We ran r2SCAN+rVV10 on tetragonal CaWO<sub>4</sub> (112) on a rhombohedral BaGeF<sub>6</sub> (10-10) substrate, fit 2 and found that its work of interfacial separation is 0.602 J/m², its minimum atom–atom distance between film and substrate is 2.22 angstrom and its interfacial dipole energy is 0.284 eV.

We ran DFT (r2SCAN) on wurtzite-derived Mg2SbN3 [Cmc21] and found that its minimum matching area on GaN(0001) within 2% lattice mismatch is 176 Å² and its ε<sub>misfit</sub> on GaN(0001) (best simple lattice match) is 6.9 %.

We ran r2SCAN+rVV10 on orthorhombic PtGe<sub>2</sub> (010) on a monoclinic MoO<sub>2</sub> (10-1) substrate and found that its work of interfacial separation is 1.23 J/m², its minimum atom–atom distance between film and substrate is 1.82 angstrom and its contact potential across the interface is -0.00694 eV.

We ran r2SCAN+rVV10 on cubic ZrC (100) on a cubic CsPbF<sub>3</sub> (100) substrate and found that its minimum atom–atom distance between film and substrate is 2.23 angstrom and its interfacial dipole energy is 0.759 eV.

We ran r2SCAN+rVV10 with HSE06 band edges on Fe(110) on CaO(001) (rock salt structure) and found that its n-type Schottky barrier is 1.86 eV.

When rhombohedral Ni<sub>3</sub>S<sub>2</sub> (10-11) on a hexagonal TaS<sub>2</sub> (0001) substrate is calculated with r2SCAN+rVV10, the work of interfacial separation is 0.797 J/m², the minimum atom–atom distance between film and substrate is 2.27 angstrom and the contact potential across the interface is -1.41 eV.

When cubic GaAs (110) grown on orthorhombic CaZrO<sub>3</sub> (100) is calculated with r2SCAN+rVV10 with HSE06 band edges, the valence band offset of GaAs with respect to CaZrO<sub>3</sub> is 3.58 eV and the conduction band offset of GaAs with respect to CaZrO<sub>3</sub> is -0.745 eV.

We ran r2SCAN+rVV10 with HSE06 band edges on I4/mmm In(101) on F-43m CdS(110) (remark: this method failed a lab check: a barrier's change between two metals on one substrate) and found that its n-type Schottky barrier is 0.353 eV and its p-type Schottky barrier is 1.76 eV.

We ran r2SCAN+rVV10 with HSE06 band edges on the cubic Yb (110)/orthorhombic GdScO<sub>3</sub> (100) interface (remark: this method failed a lab check: a barrier's change between two metals on one substrate; 4f levels left out) and found that its n-type Schottky barrier is 1.88 eV and its p-type Schottky barrier is 4.40 eV.

When P63/mcm Sc5Si3(10-10) on P-3m1 La2O2Se(01-11) is calculated with r2SCAN+rVV10 with HSE06 band edges (remark: this method failed a lab check: a barrier's change between two metals on one substrate), the n-type Schottky barrier is 0.614 eV and the p-type Schottky barrier is 2.65 eV.

When cubic Pb (100) on a cubic Si (100) substrate is calculated with r2SCAN+rVV10 (remark: this method failed a lab check: work of separation), the work of interfacial separation is 1.26 J/m².

We ran r2SCAN+rVV10 with HSE06 band edges on the tetragonal YSi<sub>2</sub> (001)/orthorhombic Ca<sub>3</sub>Ti<sub>2</sub>O<sub>7</sub> (100) interface (remark: this method failed a lab check: a barrier's change between two metals on one substrate) and found that its n-type Schottky barrier is 0.218 eV and its p-type Schottky barrier is 3.81 eV.